DFT results

Pb₂PoTe (Fd3̄m, cubic) (temperature: 300, bands: hse06, carriers: holes, doping: 19) was studied in r2SCAN's bands fitted to HSE06's (with spin-orbit coupling), where its SOC-included HSE06 gap of the input bands equals 0.10 eV.
Within r2SCAN's bands fitted to HSE06's (with spin-orbit coupling), Ag2Sn2Ge3P6 (I-42m) (temperature: 300, bands: hse06, carriers: holes, doping: 19) is found to have a SOC-included HSE06 gap of the input bands of 0.46 eV.
Within r2SCAN's bands fitted to HSE06's (with spin-orbit coupling), HgAsP (P4₁2₁2, tetragonal) (temperature: 600, bands: hse06, carriers: holes, doping: 19) is found to have a SOC-included HSE06 gap of the input bands of 1.02 eV.
Within r2SCAN's bands fitted to HSE06's (with spin-orbit coupling), rock-salt ScN (temperature: 300, bands: hse06, carriers: holes, doping: 19) is found to have a SOC-included HSE06 gap of the input bands of 0.89 eV.
Within r2SCAN's bands fitted to HSE06's (with spin-orbit coupling), YCsTe₂ (R3̄m, rhombohedral) (temperature: 900, bands: hse06, carriers: holes, doping: 19) is found to have a SOC-included HSE06 gap of the input bands of 1.72 eV.
Within r2SCAN's bands fitted to HSE06's (with spin-orbit coupling), ScInSe2 (R-3m) (temperature: 600, bands: hse06, carriers: electrons, doping: 19) is found to have a SOC-included HSE06 gap of the input bands of 0.44 eV.
ZrI₂ (P6₃/mmc, hexagonal) (temperature: 900, bands: hse06, carriers: holes, doping: 19) was studied in r2SCAN's bands fitted to HSE06's (with spin-orbit coupling), where its SOC-included HSE06 gap of the input bands equals 0.81 eV.
ordered In₀.₅Al₀.₅P (I4̄2d, tetragonal) (temperature: 300, bands: hse06, carriers: holes, doping: 19) was studied in r2SCAN's bands fitted to HSE06's (with spin-orbit coupling), where its SOC-included HSE06 gap of the input bands equals 2.32 eV.